{"compound": "TiNbCAs", "space_group": "P6₃mc, #186", "method": "MS2", "average DOS within approximately ±0.4 eV of the Fermi level [states/eV per atom]": 0.291}
{"compound": "Y4PdGa12", "space_group": "Im-3m", "system": "Sc substituting for Y, 12.5% Sc", "method": "r2SCAN", "remark": "doubtful", "average DOS within approximately ±0.4 eV of the Fermi level [states/eV per atom]": 0.236}
{"compound": "Y₂IrPdC", "space_group": "P4/mmm, #123", "method": "PBEsol", "average DOS within approximately ±0.4 eV of the Fermi level [states/eV per atom]": 0.422}
{"compound": "SrPdGe₃", "space_group": "I4mm, #107", "system": "Cu replacing Pd (Cu_{Pd}), site fraction 1/5", "method": "r2SCAN", "average DOS within approximately ±0.4 eV of the Fermi level [states/eV per atom]": 0.305}
{"compound": "gamma-TiAl", "space_group": "P4/mmm, #123", "system": "Ru replacing Ti (Ru_{Ti}), site fraction 1/16", "method": "optB88-vdW", "average DOS within approximately ±0.4 eV of the Fermi level [states/eV per atom]": 0.870}
{"compound": "BaLa₂Se₃", "space_group": "P3̄m1, #164", "system": "neutral Ba-on-La antisite (Ba_{La}), 24-site supercell", "method": "PBEsol", "average DOS within approximately ±0.4 eV of the Fermi level [states/eV per atom]": 0.415}
{"compound": "ZrTiSe₄", "space_group": "P2/m, #10", "system": "Ca replacing Ti (Ca_{Ti}), site fraction 1/4", "method": "HSE06", "average DOS within approximately ±0.4 eV of the Fermi level [states/eV per atom]": 0.273}
{"compound": "Sr₂LaRh₄Sb₃", "space_group": "C222, #21", "system": "Ni replacing Rh (Ni_{Rh}) (site 1 of 3), site fraction 1/12", "method": "PBEsol", "average DOS within approximately ±0.4 eV of the Fermi level [states/eV per atom]": 0.634}
{"compound": "YMnCo₄", "space_group": "F4̄3m, #216", "system": "Fe replacing Mn (Fe_{Mn}), site fraction 1/4", "method": "HSE06", "average DOS within approximately ±0.4 eV of the Fermi level [states/eV per atom]": 0.345, "spin polarization near E_F [%]": 7.19, "net spin magnetization integrated over the cell [μB]": 42.52, "highest spin magnetic moment among all atomic sites [μB]": 4.278}
{"compound": "MnFe₂Si", "space_group": "Fm3̄m, #225", "system": "Sn replacing Mn (Sn_{Mn}), site fraction 1/8", "method": "r2SCAN", "remark": "doubtful: the cell isn't fully relaxed", "average DOS within approximately ±0.4 eV of the Fermi level [states/eV per atom]": 0.991, "spin polarization near E_F [%]": -4.08, "net spin magnetization integrated over the cell [μB]": 39.02, "highest spin magnetic moment among all atomic sites [μB]": 2.788}
{"compound": "Ta₃W₂Mo", "space_group": "Cmmm, #65", "system": "Ag replacing Mo (Ag_{Mo}), with 16.7% silver", "method": "r2SCAN", "average DOS within approximately ±0.4 eV of the Fermi level [states/eV per atom]": 0.666}
{"compound": "W2GaSi3", "space_group": "P4mm", "system": "neutral Si vacancy (next to 4 Ga, 1 Si and 5 W), 24-atom cell", "method": "vdW-DF3-opt1", "average DOS within approximately ±0.4 eV of the Fermi level [states/eV per atom]": 0.492}
{"compound": "TaMo₁₅", "space_group": "Pm3̄m, #221", "system": "neutral Mo monovacancy (V_{Mo}) (site 3 of 4), 32-site supercell", "method": "HSE06", "average DOS within approximately ±0.4 eV of the Fermi level [states/eV per atom]": 0.469}
{"compound": "Au₃Ag₇In₂", "space_group": "P3m1, #156", "system": "neutral native Au interstitial (Auᵢ), 48-site supercell", "method": "r2SCAN", "average DOS within approximately ±0.4 eV of the Fermi level [states/eV per atom]": 0.287}
{"compound": "Co₂Al₅", "space_group": "P6₃/mmc, #194", "system": "In replacing Al (In_{Al}) (next to 10 Al and 3 Co), site fraction 1/20", "method": "LDA", "average DOS within approximately ±0.4 eV of the Fermi level [states/eV per atom]": 0.294}
{"compound": "Ta₅Mo", "space_group": "C2/m, #12", "method": "TASK", "average DOS within approximately ±0.4 eV of the Fermi level [states/eV per atom]": 0.985}
{"compound": "Hf₅ZnSb₃", "space_group": "P6₃/mcm, #193", "system": "neutral native Zn interstitial (Znᵢ), 36-site supercell", "method": "PBEsol", "average DOS within approximately ±0.4 eV of the Fermi level [states/eV per atom]": 0.460}
{"compound": "Zr3Ta2Ge3", "space_group": "P63/mcm", "system": "neutral Zr vacancy, 32-atom cell", "method": "PBEsol", "average DOS within approximately ±0.4 eV of the Fermi level [states/eV per atom]": 0.490}
{"compound": "Ta3NbP4", "space_group": "Imm2", "system": "neutral P vacancy (next to 1 Nb and 5 Ta), 32-atom cell", "method": "HSE06", "average DOS within approximately ±0.4 eV of the Fermi level [states/eV per atom]": 0.218}
{"compound": "BaAg₁₀Zn₂", "space_group": "P1̄, #2", "system": "neutral Ag monovacancy (V_{Ag}) (site 6 of 6), 26-site supercell", "method": "HSE06", "average DOS within approximately ±0.4 eV of the Fermi level [states/eV per atom]": 0.293}
{"compound": "PdPt₃Ge₂", "space_group": "Pmc2₁, #26", "system": "neutral Pt monovacancy (V_{Pt}) (site 1 of 3), 24-site supercell", "method": "MS0", "average DOS within approximately ±0.4 eV of the Fermi level [states/eV per atom]": 0.219}
{"compound": "GeSiC₃", "space_group": "Cm, #8", "system": "neutral Ge monovacancy (V_{Ge}) (site 1 of 2), 50-site supercell", "method": "PBEsol", "remark": "doubtful: it relaxed to a cell whose proportions differ from the given one's by over 8%", "average DOS within approximately ±0.4 eV of the Fermi level [states/eV per atom]": 0.129}
{"compound": "Ti₃Ru₂Cu", "space_group": "P4/mmm, #123", "method": "PBEsol", "average DOS within approximately ±0.4 eV of the Fermi level [states/eV per atom]": 0.680}
{"compound": "TiNbV₄", "space_group": "F4̄3m, #216", "system": "neutral vanadium-on-Ti antisite, 24-site supercell", "method": "optB88-vdW", "average DOS within approximately ±0.4 eV of the Fermi level [states/eV per atom]": 1.562}